DFT results

compound & space group & system & theory & remark & result & expt. \\
\hline
VSe & Cmcm & pressurized to 8 GPa & DFT (LDA) & - & largest local magnetic moment (spin contribution) 2.232 μB & - \\
KLaZr2O6 & Pmm2 & - & HSE06@PBE & - & calculated VBM–CBM gap 5.27 eV & - \\
GeHf2N4 & Pm & - & DFT-PBEsol & without LO-TO splitting & maximum zone-center phonon frequency (no LO-TO splitting) 873 cm-1 & - \\
In4Ga3ScN8 & Pm & cell parameters taken from In4Ga3AlN8 & mBJ & - & calculated E_g^dir 1.654 eV & - \\
TaAs & I41md & +0.8% biaxial strain in the (001) plane & DFT-PBEsol & - & lattice constant a 3.460 Å; cell parameter along the c axis 11.50 Å; mass density 12.35 g cm⁻³; nearest-neighbor distance averaged over all atoms 2.600 Å; min. As–1NN distance 2.600 Å; longest As bond length in the first coordination shell 2.618 Å & unstrained TaAs (NbAs type, I41md): a = 3.437, c = 11.656 Å \\
CoMgCr4O8 & F-43m & - & PET-OMat-S (machine-learned potential) & not the ground state & minimum optical phonon frequency ω_min at the Γ point (imaginary modes negative) 199.6 cm-1 & - \\
NbSi2C3 & P3m1 & - & rVV10 & - & cell volume per atom 11.2 A^3/atom & - \\
Cr2MoN3 & P-62m & P-62m ordering, 50% unlike pairs & DFT-PBE & - & cell volume per atom 8.8 A^3/atom & - \\
K2SbNbO6 & P4/mmm & -2.4% biaxial strain in (001), no Poisson relaxation & DFT (r2SCAN) & - & calculated E_g^dir 2.333 eV & - \\
SrPbNd4O8 & Amm2 & +3% biaxial strain in (010), no Poisson relaxation & DFT-PBE & - & largest local magnetic moment (spin contribution) 2.901 μB; average in-plane stress (tensile positive) 5.099 GPa & - \\
Sr2ZrHfS6 & P-3m1 & pressurized to 4.5 GPa & DFT-PBEsol & - & cell volume per atom 21.5 A^3/atom & - \\
ZnSnN2 & R3m & +2.25% biaxial strain in (11-20), no Poisson relaxation & PBE+D3(BJ) & - & calculated VBM–CBM gap 0.00 eV & - \\
YGaN2 & P4/mmm & pressurized to 3 GPa & DFT (LDA) & - & cell volume per atom 12.0 A^3/atom & - \\
MnP-type NiSi & - & (001)-plane biaxial strain: -0.8% & DFT-PBEsol & - & N(E) within ~0.2 eV of E_F 0.271 states/eV per atom; strain energy E_s 1.604 meV atom⁻¹; average in-plane stress (tensile positive) -2.626 GPa & - \\
Fe3Co2 & I4/mmm & (001)-plane biaxial strain: +2.25% & DFT-PBEsol & - & cell volume per atom 11.2 A^3/atom & - \\
Hf4SSe6Te & P3m1 & - & rev-vdW-DF2 & - & N(E) within ~0.4 eV of E_F 0.117 states/eV per atom & - \\